* reaction Ni(CH2CHCH2)(Cp)* → Ni(CH2CHCH)(Cp)* + H* on Al/Ni-terminated NiAl(110): harmonic transition-state theory on rev-vdW-DF2 (remark: this method missed its lab check on barriers) log10 k_fwd (s⁻¹) at 200 °C 3.6, log10 k_fwd (s⁻¹) at 300 °C 5.1, log10 k_fwd (s⁻¹) at 400 °C 6.1, log10 of the reverse rate coefficient in s⁻¹ per surface site at 300 °C, for unit coverages of the reacting species -2.8, log10 of the reaction probability per gas-surface collision at 300 °C -6.7
* SiO2 (amorphous, dried, strained exposed Si, 1.4 free OH/nm²), inhibitor layer of butanethiol (bound by BuSH → C4H9S* + H*, opening a bond of the surface), 1.45 nm² cell: optB88-vdW//r2SCAN+rVV10 (remark: r2SCAN+rVV10 missed its lab check on layers' densities and losses; one more molecule would fit; one patch of a glass that a learned potential made; sensitive to the site; the slab has a lower form) differential reaction energy per molecule between coverages of 0 and 0.7 nm⁻² -2.73 eV, differential reaction energy per molecule between coverages of 0.7 and 1.4 nm⁻² -1.22 eV
* Sn-doped monoclinic HfO2 (P21/c) with 12.5% of cation sites substituted, stress-free, one quasi-random Hf28Sn4O64 cell: GGA-PBEsol (remark: not checked against measurements) calculated band gap Eg (counting any defect levels) 3.46 eV
* a single Ir adatom on bare ZrN(100), unreacted with the surface: GGA-PBEsol (remark: the same calculation in r2SCAN+rVV10 missed its lab check) adsorption energy relative to the isolated gas-phase atom (positive = exothermic) 6.19 eV